First-principles data

1. rhombohedral perovskite LaAlO$_3$, complex of Mg substituting for Al and the H interstitial, most favourable atomic arrangement for each defect charge: r²SCAN (remark: rough, as the host's stress is far from linear; not checked against measurements) lowest eigenvalue of the elastic dipole tensor in charge state -2, with the Fermi level at the VBM (positive for lattice expansion) 7.1 eV, P$_2$ (principal elastic dipole components ordered P$_1$ ≤ P$_2$ ≤ P$_3$, positive = expansive), q = -2, E$_F$ = E$_{VBM}$ 19.7 eV, largest principal value of the elastic dipole tensor in charge state -2 with the Fermi level at the VBM (positive for lattice expansion) 28.6 eV
2. 4H-SiC, complex of B substituting for Si and a C antisite on the Si site, most favourable atomic arrangement for each defect charge: DD-r2SCAN (remark: not checked against measurements) lowest eigenvalue of the elastic dipole tensor in charge state +1, with the Fermi level at the VBM (positive for lattice expansion) -26.3 eV, P$_2$ (principal elastic dipole components ordered P$_1$ ≤ P$_2$ ≤ P$_3$, positive = expansive), q = +1, E$_F$ = E$_{VBM}$ -20.4 eV, largest principal value of the elastic dipole tensor in charge state +1 with the Fermi level at the VBM (positive for lattice expansion) -8.6 eV
3. beta-Ga$_2$O$_3$, complex of Ca substituting for Ga and Hf substituting for Ga, most favourable atomic arrangement for each defect charge: HSE06 (remark: not checked against measurements) lowest principal value of the force dipole tensor at defect charge q = 0 (positive when it dilates the crystal) 20.8 eV, median of the three elastic dipole tensor eigenvalues for the defect with charge 0 (positive when the crystal tends to expand) 23.4 eV, elastic dipole tensor, max. principal value (q = 0, > 0 for expansion) 26.0 eV
4. cubic Y2O3 (space group Ia-3), Zr on Y's site next to a vacancy of Y, in the lowest form on its migration path: PBEsol (remark: a rival form or path lies close; not checked against measurements) lowest eigenvalue of the elastic dipole tensor in charge state -2, with the Fermi level at the VBM (positive for lattice expansion) -2.0 eV, P$_2$ (principal elastic dipole components ordered P$_1$ ≤ P$_2$ ≤ P$_3$, positive = expansive), q = -2, E$_F$ = E$_{VBM}$ 1.2 eV, largest principal value of the elastic dipole tensor in charge state -2 with the Fermi level at the VBM (positive for lattice expansion) 9.4 eV
5. w-AlN, complex of Be substituting for Al and Zn substituting for Al, most favourable atomic arrangement for each defect charge: HSE06 (remark: not checked against measurements) lowest eigenvalue of the elastic dipole tensor in charge state -1, with the Fermi level at the VBM (positive for lattice expansion) -7.5 eV, P$_2$ (principal elastic dipole components ordered P$_1$ ≤ P$_2$ ≤ P$_3$, positive = expansive), q = -1, E$_F$ = E$_{VBM}$ 4.4 eV, largest principal value of the elastic dipole tensor in charge state -1 with the Fermi level at the VBM (positive for lattice expansion) 4.7 eV
6. low quartz (SiO$_2$), complex of Al substituting for Si and the Na interstitial, most favourable atomic arrangement for each defect charge: DD-r2SCAN (remark: not checked against measurements) lowest principal value of the force dipole tensor at defect charge q = 0 (positive when it dilates the crystal) 2.7 eV, median of the three elastic dipole tensor eigenvalues for the defect with charge 0 (positive when the crystal tends to expand) 4.5 eV, elastic dipole tensor, max. principal value (q = 0, > 0 for expansion) 9.5 eV
7. cubic Sc2O3 (space group Ia-3), Ge on Sc's site next to a vacancy of Sc, in the lowest form on its migration path: PBEsol (remark: a rival form or path lies close; not checked against measurements) lowest eigenvalue of the elastic dipole tensor in charge state -2, with the Fermi level at the VBM (positive for lattice expansion) -0.2 eV, P$_2$ (principal elastic dipole components ordered P$_1$ ≤ P$_2$ ≤ P$_3$, positive = expansive), q = -2, E$_F$ = E$_{VBM}$ 0.8 eV, largest principal value of the elastic dipole tensor in charge state -2 with the Fermi level at the VBM (positive for lattice expansion) 5.0 eV
8. MgO (space group Fm-3m), N on O's site next to Na on Mg's site, in its lowest form at each charge: HSE06 (remark: the supercell may bias an open shell's anisotropy; not checked against measurements) lowest eigenvalue of the elastic dipole tensor in charge state -1, with the Fermi level at the VBM (positive for lattice expansion) 8.7 eV, P$_2$ (principal elastic dipole components ordered P$_1$ ≤ P$_2$ ≤ P$_3$, positive = expansive), q = -1, E$_F$ = E$_{VBM}$ 9.1 eV, largest principal value of the elastic dipole tensor in charge state -1 with the Fermi level at the VBM (positive for lattice expansion) 9.1 eV
9. hexagonal La$_2$O$_3$ (space group P$\bar{3}$m1), complex of Hf substituting for La and Zr substituting for La, most favourable atomic arrangement for each defect charge: HSE06 (remark: not checked against measurements) lowest principal value of the force dipole tensor at defect charge q = 0 (positive when it dilates the crystal) -13.8 eV, median of the three elastic dipole tensor eigenvalues for the defect with charge 0 (positive when the crystal tends to expand) -3.4 eV, elastic dipole tensor, max. principal value (q = 0, > 0 for expansion) 0.9 eV
10. zircon-type ZrSiO$_4$, C interstitial, in the lowest-energy configuration along its migration path: PBEsol (remark: a rival form or path lies close; not checked against measurements) lowest eigenvalue of the elastic dipole tensor in charge state -2, with the Fermi level at the VBM (positive for lattice expansion) 10.2 eV, P$_2$ (principal elastic dipole components ordered P$_1$ ≤ P$_2$ ≤ P$_3$, positive = expansive), q = -2, E$_F$ = E$_{VBM}$ 14.3 eV, largest principal value of the elastic dipole tensor in charge state -2 with the Fermi level at the VBM (positive for lattice expansion) 20.8 eV
11. monoclinic HfO$_2$ (space group P2$_1$/c), complex of Lu substituting for Hf and Ti substituting for Hf, most favourable atomic arrangement for each defect charge: HSE06 (remark: the supercell may bias an open shell's anisotropy; not checked against measurements) lowest eigenvalue of the elastic dipole tensor in charge state +1, with the Fermi level at the VBM (positive for lattice expansion) -0.9 eV, P$_2$ (principal elastic dipole components ordered P$_1$ ≤ P$_2$ ≤ P$_3$, positive = expansive), q = +1, E$_F$ = E$_{VBM}$ -0.1 eV, largest principal value of the elastic dipole tensor in charge state +1 with the Fermi level at the VBM (positive for lattice expansion) 3.5 eV
12. corundum (Al$_2$O$_3$), complex of Cl substituting for O and Ge substituting for Al, most favourable atomic arrangement for each defect charge: DD-r2SCAN (remark: not checked against measurements) lowest principal value of the force dipole tensor at defect charge q = 0 (positive when it dilates the crystal) 27.2 eV, median of the three elastic dipole tensor eigenvalues for the defect with charge 0 (positive when the crystal tends to expand) 38.9 eV, elastic dipole tensor, max. principal value (q = 0, > 0 for expansion) 47.0 eV
13. zincite (ZnO), complex of S substituting for O and a Zn-site vacancy, most favourable atomic arrangement for each defect charge: HSE06 (remark: not checked against measurements) lowest principal value of the force dipole tensor at defect charge q = 0 (positive when it dilates the crystal) -2.2 eV, median of the three elastic dipole tensor eigenvalues for the defect with charge 0 (positive when the crystal tends to expand) 6.4 eV, elastic dipole tensor, max. principal value (q = 0, > 0 for expansion) 9.0 eV
14. β-Si$_3$N$_4$, complex of C substituting for Si and Mg substituting for Si, most favourable atomic arrangement for each defect charge: DD-r2SCAN (remark: not checked against measurements) lowest eigenvalue of the elastic dipole tensor in charge state -2, with the Fermi level at the VBM (positive for lattice expansion) 0.6 eV, P$_2$ (principal elastic dipole components ordered P$_1$ ≤ P$_2$ ≤ P$_3$, positive = expansive), q = -2, E$_F$ = E$_{VBM}$ 4.4 eV, largest principal value of the elastic dipole tensor in charge state -2 with the Fermi level at the VBM (positive for lattice expansion) 20.3 eV
15. baddeleyite (ZrO$_2$), complex of Nb substituting for Zr and the H interstitial, most favourable atomic arrangement for each defect charge: HSE06 (remark: the supercell may bias an open shell's anisotropy; not checked against measurements) lowest eigenvalue of the elastic dipole tensor in charge state +1, with the Fermi level at the VBM (positive for lattice expansion) -4.8 eV, P$_2$ (principal elastic dipole components ordered P$_1$ ≤ P$_2$ ≤ P$_3$, positive = expansive), q = +1, E$_F$ = E$_{VBM}$ -1.7 eV, largest principal value of the elastic dipole tensor in charge state +1 with the Fermi level at the VBM (positive for lattice expansion) 2.0 eV
16. ZB GaAs, Pd substituting for Ga, most favourable atomic arrangement for each defect charge: HSE06 (remark: the spin is unsure) lowest eigenvalue of the elastic dipole tensor in charge state +1, with the Fermi level at the VBM (positive for lattice expansion) -3.3 eV, P$_2$ (principal elastic dipole components ordered P$_1$ ≤ P$_2$ ≤ P$_3$, positive = expansive), q = +1, E$_F$ = E$_{VBM}$ 1.7 eV, largest principal value of the elastic dipole tensor in charge state +1 with the Fermi level at the VBM (positive for lattice expansion) 1.7 eV